crystal & symmetry & system & method & remark & result \\
\hline
Bi2Sb2Se3Te3 & Pm & (001) plane strained biaxially by -1% & PBE+D3(BJ) & - & E_strained − E_unstrained 1.374 meV atom⁻¹; ⟨σ_∥⟩ (tension positive) -0.731 GPa \\
MgZn2-type TiZn2 & - & (0001) plane strained biaxially by +1.5% & PET-OMat-S (machine-learned potential) & - & E_strained − E_unstrained 3.978 meV atom⁻¹; ⟨σ_∥⟩ (tension positive) 2.713 GPa \\
wurtzite gallium nitride & - & (11-20) plane strained biaxially by +2.4% & r2SCAN meta-GGA & - & E_strained − E_unstrained 15.33 meV atom⁻¹; ⟨σ_∥⟩ (tension positive) 9.106 GPa \\
Pb5SnSe6 & P2/m & +0.8% biaxial strain in the (010) plane & PET-OMat-S (machine-learned potential) & - & E_strained − E_unstrained 0.950 meV atom⁻¹; ⟨σ_∥⟩ (tension positive) 0.618 GPa \\
ordered Sn0.2Ge0.8Te & Cm & +1.2% [100] uniaxial strain & PET-OMAD-S (machine-learned potential) & - & E_strained − E_unstrained 0.433 meV atom⁻¹; uniaxial stress σ (positive in tension) 0.394 GPa \\
ordered Mg0.25Zn0.75Te & I-42m & +1.6% [110] uniaxial strain & PET-MAD-S 1.6 (machine-learned potential) & - & E_strained − E_unstrained 1.296 meV atom⁻¹; uniaxial stress σ (positive in tension) 0.864 GPa \\
ordered Hf0.8Zr0.2Se2 & P-3m1 & (0001) plane strained biaxially by -1.6% & SevenNet-l3i5+D3(BJ) (machine-learned potential) & - & E_strained − E_unstrained 4.722 meV atom⁻¹; ⟨σ_∥⟩ (tension positive) -1.965 GPa \\
SnSi3 & P-4m2 & -3% biaxial strain in the (001) plane & DFT-LDA & - & E_strained − E_unstrained 18.14 meV atom⁻¹; ⟨σ_∥⟩ (tension positive) -4.126 GPa \\
AuAg3In3Ga & Amm2 & (010) plane strained biaxially by -2% & PET-OMat-S (machine-learned potential) & - & E_strained − E_unstrained 4.162 meV atom⁻¹; ⟨σ_∥⟩ (tension positive) -1.586 GPa \\
wurtzite indium antimonide & P63mc & -0.75% [1-100] uniaxial strain & DFT-LDA & - & E_strained − E_unstrained 0.307 meV atom⁻¹; uniaxial stress σ (positive in tension) -0.425 GPa \\
Cd2Zn3Se4Te & Imm2 & +3% biaxial strain in the (001) plane, other dimensions held & Stillinger-Weber (force field) & - & E_strained − E_unstrained 19.15 meV atom⁻¹; ⟨σ_∥⟩ (tension positive) 3.751 GPa \\
titanium dioxide-II & Pbcn & (010) plane strained biaxially by +3% & PET-MAD-S 1.6 (machine-learned potential) & - & E_strained − E_unstrained 21.23 meV atom⁻¹; ⟨σ_∥⟩ (tension positive) 11.09 GPa \\
GaAlNP & P3m1 & +2.4% uniaxial strain along [11-20], other dimensions held & DFT (PBE) & - & E_strained − E_unstrained 4.462 meV atom⁻¹; uniaxial stress σ (positive in tension) 3.614 GPa \\
In6AlAs4Sb3 & Imm2 & +1% biaxial strain in the (001) plane & SevenNet-l3i5+D3(BJ) (machine-learned potential) & - & E_strained − E_unstrained 1.117 meV atom⁻¹; ⟨σ_∥⟩ (tension positive) 0.584 GPa \\
Mg2Zn3CdO6 & Cm & -3% [010] uniaxial strain & SevenNet-0+D3(BJ) (machine-learned potential) & - & E_strained − E_unstrained 3.797 meV atom⁻¹; uniaxial stress σ (positive in tension) -3.211 GPa \\
ZrSi2N4 & Pm & -3.6% [010] uniaxial strain, lateral dimensions fixed & PET-OMat-S (machine-learned potential) & - & E_strained − E_unstrained 19.04 meV atom⁻¹; uniaxial stress σ (positive in tension) -13.99 GPa \\
tin selenide & - & freestanding sheet, biaxial strain ε_∥ = +3% & r2SCAN meta-GGA & doubtful: it relaxed to a cell whose proportions differ from the given one's by over 8% & E_strained − E_unstrained 10.34 meV atom⁻¹; mean in-plane 2D stress (positive = tensile) 1.118 N/m \\
Re3S4Cl & P-1 & +3% biaxial strain in the (001) plane, other dimensions held & PET-OMAD-S+D3(BJ) (machine-learned potential) & - & E_strained − E_unstrained 15.38 meV atom⁻¹; ⟨σ_∥⟩ (tension positive) 3.852 GPa \\
Nb2Co2CuAg & Pmma & +1.5% shear deformation between [100] and [010] & PET-OMat-S (machine-learned potential) & - & E_strained − E_unstrained 0.685 meV atom⁻¹; τ 1.013 GPa \\
Ni2GeSi & Pmn21 & -1.5% biaxial strain in the (001) plane & PET-MAD-S 1.6 (machine-learned potential) & - & E_strained − E_unstrained 4.070 meV atom⁻¹; ⟨σ_∥⟩ (tension positive) -3.529 GPa \\
HfMo3N4 & P2/m & -3% biaxial (001) strain at constant perpendicular cell length & MACE-MPA-0 (machine-learned potential) & - & E_strained − E_unstrained 49.47 meV atom⁻¹; ⟨σ_∥⟩ (tension positive) -27.29 GPa \\
Y2ScInN4 & I4/mmm & +2% biaxial (110) strain at constant perpendicular cell length & DFT (PBE) & - & E_strained − E_unstrained 12.83 meV atom⁻¹; ⟨σ_∥⟩ (tension positive) 7.214 GPa \\
CaBi2Pb & P4/mmm & +1% [100] uniaxial strain, lateral dimensions fixed & SevenNet-l3i5 (machine-learned potential) & - & E_strained − E_unstrained 0.408 meV atom⁻¹; uniaxial stress σ (positive in tension) 0.411 GPa \\
TaNbVN3 & P3m1 & (0001) plane strained biaxially by +3.6% & DFT (PBE) & - & E_strained − E_unstrained 55.61 meV atom⁻¹; ⟨σ_∥⟩ (tension positive) 22.71 GPa \\